Computed values

NbSi2 (space group P6222), free-standing 0.43 nm thick (10-11) film, 11 atomic layers, both faces Si-terminated and cut 0.67 Å above the next Si layer; r²SCAN (remark: the relaxation wasn't fully converged; magnetic here, unlike the bulk, perhaps spuriously); geometry-optimised interlayer separation (layers 1 and 2 from the top) 0.285 Å; geometry-optimised interlayer separation (layers 2 and 3 from the top) 0.434 Å; geometry-optimised interlayer separation (layers 3 and 4 from the top) 0.636 Å
TiSi₂ (space group Fddd), freestanding 0.62 nm thick membrane with (010) surface orientation, made, a the smallest lattice constant and c the largest, thickness 9 atomic layers, Si outermost on each face with the cut 0.72 Å above the next Ti layer, ordered one-sided adsorption of 4.9 H atoms per square nanometer on top; r²SCAN; geometry-optimised interlayer separation (layers 1 and 2 from the top) 0.726 Å; geometry-optimised interlayer separation (layers 2 and 3 from the top) 0.692 Å; geometry-optimised interlayer separation (layers 3 and 4 from the top) 0.513 Å
Al₃Zr (space group I4/mmm), freestanding 2.8 nm thick membrane with (001) surface orientation, made, D0_23 structure, 19-layer slab, both surfaces Al-terminated, cut plane 2.14 Å above the next mixed Al/Zr layer; r²SCAN; geometry-optimised interlayer separation (layers 1 and 2 from the top) 2.087 Å; geometry-optimised interlayer separation (layers 2 and 3 from the top) 0.049 Å; geometry-optimised interlayer separation (layers 3 and 4 from the top) 2.063 Å
TaP (space group I4₁md), freestanding 3.04 nm thick membrane with (112) surface orientation, made, thickness: 28 atomic layers, surfaces: nonequivalent, top termination: Ta; r²SCAN (remark: magnetic here, unlike the bulk, perhaps spuriously); relaxed interlayer distance between layers 1 and 2 from the top (negative because their order is reversed) -0.052 Å; geometry-optimised interlayer separation (layers 2 and 3 from the top) 1.972 Å; geometry-optimised interlayer separation (layers 3 and 4 from the top) 0.463 Å